Simulation summary

bare W(110) vs. AlN(0001) with every outermost Al atom capped, NH2:NH3 = 3:1, initial uptake of tetrakis(dimethylamido)hafnium after the inhibitor (dimethylamino)trimethylsilane (100 Pa; a layer with a one-molecule gap in each cell wherever it stays), at 10 Pa precursor; transition-state theory on r2SCAN+rVV10 (no better than guessing on published processes) (remark: this method missed its lab check on sticking probabilities; first steps on ideal surfaces, not a film's selectivity; this approach missed its lab check on selectivity; uptake on W(110) may be too high); log10 of the uptake rate on W(110) over that on AlN (150 °C): 8.2; log10 of the uptake rate on W(110) over that on AlN (250 °C): 8.2; log10 of the uptake rate on W(110) over that on AlN (350 °C): 8.2